hydroxylated hexagonal (wurtzite) ZnO(10-10) with terminal OH at 3.0, bridging OH at 3.0 and H$_{2}$O at 3.0 per nm², Zn atom (in C2H5Zn; bonded to C, and to 2 O of the surface) of the adsorbed product of the step O-H* + ZnEt2 → O-ZnEt* + C2H6, surface coverage 0.75 nm⁻² by HSE06 ΔSCF on r2SCAN+rVV10 geometries (remark: its lab check passed, but had no case like this; the product may have lower forms) => Zn 2p3/2 BE shift from the substrate signal 0.97 eV